Calculated properties

r2SCAN run on α-dizirconium oxide phosphate(20-1) slab, O termination above O and P finished: E_SS − E_V (filled surface states) = 0.54 eV, tensile surface stress τ averaged over in-plane directions = 1.5 N/m
r2SCAN run on Mn2GaCr3Se8 (R-3m), (11-20) surface, ending in half a plane of Se over half a plane of Cr, half a plane of Se and Mn2GaCrSe4 finished: E_SS − E_V (filled surface states) = 0.23 eV, tensile surface stress τ averaged over in-plane directions = 0.3 N/m
r²SCAN+rVV10 run on Ca(H2SO4)2(HSO4)2 (P-1), (011) surface, ending in O (out of SO3) over H, SO2 (out of SO3) and O finished: E_SS − E_V (filled surface states) = 0.64 eV, tensile surface stress τ averaged over in-plane directions = 0.1 N/m
r2SCAN run on RbCd(CO3)F(0001) slab (P-6m2, No. 187), a half layer of RbF termination above CdCO3 finished: E_SS − E_V (filled surface states) = 0.27 eV, tensile surface stress τ averaged over in-plane directions = 0.3 N/m
r²SCAN+rVV10 run on Ba3SrS4(111) slab (P4/mmm, No. 123), a half layer of BaS termination above BaS and SrS finished: E_SS − E_V (filled surface states) = 0.34 eV, tensile surface stress τ averaged over in-plane directions = 0.5 N/m
r²SCAN+U run on Zn2FeAl3O8 (R-3m), (01-15) surface, ending in half a plane of Al over 2 O finished: E_SS − E_V (filled surface states) = 1.10 eV, E_CBM − E_SS (lowest unoccupied surface state) = 0.86 eV, tensile surface stress τ averaged over in-plane directions = 0.5 N/m
r2SCAN run on Cu2C5NH4SCl (Pc), (010) surface, ending in Cl over Cu and Cu finished: E_SS − E_V (filled surface states) = 0.11 eV, tensile surface stress τ averaged over in-plane directions = 0.1 N/m
r2SCAN run on yttrium hexacyanocobaltate(III) (YCo(CN)6) (P63/mmc, No. 194), (10-10)-oriented surface, 2 N termination above Y finished: E_SS − E_V (filled surface states) = 0.52 eV, E_CBM − E_SS (lowest unoccupied surface state) = 0.90 eV, tensile surface stress τ averaged over in-plane directions = 0.0 N/m
r2SCAN run on Rh2O3(II)-type diindium trioxide(010) slab, O termination above 2 O finished: E_SS − E_V (filled surface states) = 0.98 eV, tensile surface stress τ averaged over in-plane directions = 1.6 N/m
r2SCAN run on Dy4B4O11F2(20-1) slab (C2/c, No. 15), BO (out of BOF) termination above F (out of BOF), O, O, O, B, DyO, Dy2O, DyO, B, O, O, O, BOF, BOF and O (remark: 4f levels left out) finished: E_SS − E_V (filled surface states) = 0.71 eV, E_CBM − E_SS (lowest unoccupied surface state) = 0.79 eV, tensile surface stress τ averaged over in-plane directions = 0.8 N/m
r2SCAN run on 6H-zinc monoselenide(10-10) slab, a half layer of ZnSe termination above ZnSe finished: E_SS − E_V (filled surface states) = 0.82 eV, E_CBM − E_SS (lowest unoccupied surface state) = 0.19 eV, tensile surface stress τ averaged over in-plane directions = -0.1 N/m
r2SCAN run on Sr2Mg(BO3)2(11-2) slab (C2/m, No. 12), 2 O termination above Sr finished: E_SS − E_V (filled surface states) = 0.41 eV, E_CBM − E_SS (lowest unoccupied surface state) = 0.75 eV, tensile surface stress τ averaged over in-plane directions = 0.4 N/m